Computed values

- monoclinic ZrO2 in P21/c, Au on Zr's site, net spin 1 μB at charge -4 and 0 μB at charge -5: HISS (remark: it has rearranged away from the named sites; one charge is never the lowest (negative U); an unsure charge correction; such values missed their lab check) ΔE_rel at q = -4, initial geometry q = -5 1.25 eV, HR factor, q = -4, starting at the q = -5 geometry 59, effective phonon energy at charge -4, -4/-5 configuration coordinate 18 meV, ΔE_rel at q = -5, initial geometry q = -4 1.55 eV, HR factor, q = -5, starting at the q = -4 geometry 61, effective phonon energy at charge -5, -4/-5 configuration coordinate 22 meV
- 4H-carborundum, vacancy–aluminum defect pair (V_Si–Al_Si), on the hexagonal site of Si and the quasi-cubic site of Si, net spin 1 μB at charge 0 and 2 μB at charge -1, in a metastable form at charge 0: DD-r2SCAN (remark: the same atoms are lower as another defect; may be a broken-symmetry spin state; the spin is unsure; the pair isn't bound at some charges; such values missed their lab check) ΔE_rel at q = 0, initial geometry q = -1 0.25 eV, HR factor, q = 0, starting at the q = -1 geometry 4.2, effective phonon energy at charge 0, 0/-1 configuration coordinate 47 meV, ΔE_rel at q = -1, initial geometry q = 0 0.33 eV, HR factor, q = -1, starting at the q = 0 geometry 5.6, effective phonon energy at charge -1, 0/-1 configuration coordinate 49 meV
- β-trisilicon tetranitride in P63/m, germanium–germanium defect pair (Ge_Si–Ge_Si), net spin 1 μB at charge -1 and 0 μB at charge -2, in a metastable form at charge -2: DD-r2SCAN (remark: one charge is never the lowest (negative U); such values missed their lab check) ΔE_rel at q = -1, initial geometry q = -2 1.63 eV, HR factor, q = -1, starting at the q = -2 geometry 38, effective phonon energy at charge -1, -1/-2 configuration coordinate 39 meV, ΔE_rel at q = -2, initial geometry q = -1 1.38 eV, HR factor, q = -2, starting at the q = -1 geometry 29, effective phonon energy at charge -2, -1/-2 configuration coordinate 43 meV
- hafnium zirconate in Pc, hydrogen–aluminum defect pair (H_i–Al_Zr), net spin 0 μB at charge 0 and 1 μB at charge -1: DD-r2SCAN (remark: one charge is never the lowest (negative U); such values missed their lab check) ΔE_rel at q = 0, initial geometry q = -1 1.13 eV, HR factor, q = 0, starting at the q = -1 geometry 26, effective phonon energy at charge 0, 0/-1 configuration coordinate 37 meV, effective phonon energy at charge -1, 0/-1 configuration coordinate 35 meV
- aluminium nitride, vacancy–germanium defect pair (V_N–Ge_Al), net spin 0 μB at charge +2 and 1 μB at charge +1: HSE06 (remark: such values missed their lab check) ΔE_rel at q = +2, initial geometry q = +1 0.94 eV, HR factor, q = +2, starting at the q = +1 geometry 28, effective phonon energy at charge +2, +2/+1 configuration coordinate 28 meV, ΔE_rel at q = +1, initial geometry q = +2 1.02 eV, HR factor, q = +1, starting at the q = +2 geometry 26, effective phonon energy at charge +1, +2/+1 configuration coordinate 34 meV
- gallium mononitride, vacancy–magnesium defect pair (V_N–Mg_Ga), net spin 1 μB at charge +1 and 0 μB at charge 0: HISS (remark: one charge is never the lowest (negative U); such values missed their lab check) ΔE_rel at q = +1, initial geometry q = 0 0.98 eV, HR factor, q = +1, starting at the q = 0 geometry 39, effective phonon energy at charge +1, +1/0 configuration coordinate 22 meV, ΔE_rel at q = 0, initial geometry q = +1 1.05 eV, HR factor, q = 0, starting at the q = +1 geometry 38, effective phonon energy at charge 0, +1/0 configuration coordinate 25 meV
- monoclinic hafnium(IV) oxide, vacancy–strontium defect pair (V_O–Sr_Hf), on the O site with 3 Hf neighbours at a mean 2.08 Å, net spin 1 μB at charge +1 and 0 μB at charge 0: HSE06 (remark: one charge is never the lowest (negative U); from an extrapolated curve; such values missed their lab check) ΔE_rel at q = +1, initial geometry q = 0 1.15 eV, HR factor, q = +1, starting at the q = 0 geometry 33
- elemental silicon, chlorine–bismuth defect pair (Cl_i–Bi_Si), net spin 0 μB at charge +2 and 1 μB at charge +1: HSE06 (remark: one charge is never the lowest (negative U); the pair isn't bound at some charges; from an extrapolated curve; such values missed their lab check) ΔE_rel at q = +1, initial geometry q = +2 0.13 eV, HR factor, q = +1, starting at the q = +2 geometry 9.4
- alpha-quartz SiO2 in P3221, F on O's site next to interstitial H, net spin 0 μB at charge +2 and 1 μB at charge +1, in a metastable form at charge +1: DD-r2SCAN (remark: one charge is never the lowest (negative U); the pair isn't bound at some charges; from an extrapolated curve; such values missed their lab check) ΔE_rel at q = +1, initial geometry q = +2 2.36 eV
- indium gallium zinc oxide in P2/m, hydrogen–vacancy defect pair (H_i–V_In), with its cations ordered, on the In site with 6 O neighbours at a mean 2.19 Å, net spin 1 μB at charge +1 and 0 μB at charge 0: HSE06 (remark: one charge is never the lowest (negative U); such values missed their lab check) ΔE_rel at q = +1, initial geometry q = 0 1.42 eV, HR factor, q = +1, starting at the q = 0 geometry 43, effective phonon energy at charge +1, +1/0 configuration coordinate 29 meV, ΔE_rel at q = 0, initial geometry q = +1 1.54 eV, HR factor, q = 0, starting at the q = +1 geometry 45, effective phonon energy at charge 0, +1/0 configuration coordinate 31 meV
- cubic yttrium sesquioxide in Ia-3, substitutional chlorine on the oxygen site (Cl_O), net spin 1 μB at charge 0 and 2 μB at charge -1: HSE06 (remark: from an extrapolated curve; such values missed their lab check) ΔE_rel at q = -1, initial geometry q = 0 1.18 eV, HR factor, q = -1, starting at the q = 0 geometry 31
- C in Fd-3m, O on C's site, net spin 0 μB at charge +2 and 1 μB at charge +1: HISS (remark: such values missed their lab check) ΔE_rel at q = +2, initial geometry q = +1 0.43 eV, HR factor, q = +2, starting at the q = +1 geometry 9.9, effective phonon energy at charge +2, +2/+1 configuration coordinate 44 meV, ΔE_rel at q = +1, initial geometry q = +2 1.32 eV, HR factor, q = +1, starting at the q = +2 geometry 16, effective phonon energy at charge +1, +2/+1 configuration coordinate 83 meV